Computed values

Formula	Space group	System	Method	Theoretical band gap [eV]	experiment
Co	Fm-3m	(111) surface, 22.0 Å film	DFT-PBE	0.00	bulk Co (A1, Fm-3m): band gap 0 eV (metallic, no gap)
B2 CuZn	-	-	rSCAN	0.00	band gap 0 eV (metallic, no gap)
SrCaH4	-	(010) film, about 14 Å thick (on the ordered crystal's own axes), with F for the outermost H	DFT-HSE06	3.46	-
PbCdSSe	R3m	(11-20) surface, 8.2 Å film	HSE03	1.78	-
AlN	Fm-3m	-	WC	4.57	AlN (wurtzite, P63mc): band gap 6.2 eV (298 K)
tin silicide (SnSi3)	#42	(010) facet, H-capped slab of thickness 9.7 Å	HSE06@PBE	1.26	-
zirconium titanium nitride (ZrTiN2)	#59	(010) facet, 8.8 Å thick film	DFT-PBE	0.00	-
c-boron monophosphide	-	-	HSE06@PBE	1.97	band gap 2.1 eV (indirect)